DFT results

- Hg3SeTe2 (P3m1, trigonal), neutral Te vacancy (VTe) (site 1 of 4), 36-atom cell, μi = μi(pure element): GGA-PBEsol (remark: doubtful: the cell, or its vacuum, may be too small for this result) ΔEf 1.36 eV
- Ba2Sr2Ca3 (R-3m, rhombohedral), neutral antisite Ca on the Ba sublattice (CaBa), 28-atom cell, μi = μi(pure element): r²SCAN+SOC (remark: doubtful: it includes the strain energy of another functional's geometry) ΔEf 0.09 eV
- La3SnSb2 (Immm), neutral Sn-on-Sb antisite, 30-atom cell, from the pure elements: r²SCAN ΔEf 1.68 eV
- In2GaPAs2 (Pm, monoclinic), neutral antisite In on the Ga sublattice (InGa) (next to 3 As and 1 P), 24-atom cell, μi = μi(pure element): HSE (remark: doubtful: it includes the strain energy of another functional's geometry) ΔEf 0.12 eV
- PtAu15 (P-6m2, hexagonal), neutral interstitial N atom (N_i), supercell of 32 atoms, under gold-rich conditions: PET-OMAD-S (machine-learned potential) ΔEf 3.22 eV
- In7P6Sb (R3m), neutral Sb interstitial, 42-atom cell, from the pure elements: vdW-DF2 (remark: doubtful: it includes the strain energy of another functional's geometry) ΔEf 3.58 eV
- Sr2NiCuAs2 (P-6m2, hexagonal), neutral antisite Cu on the As sublattice (CuAs) (next to 3 Cu), 24-atom cell, μi = μi(pure element): PET-MAD-S 1.6 (machine-learned potential) ΔEf 3.14 eV
- Zr4CO (Pnc2, orthorhombic), neutral C vacancy (VC), 24-atom cell, μi = μi(pure element): HSE (remark: doubtful: it includes the strain energy of another functional's geometry) ΔEf 1.72 eV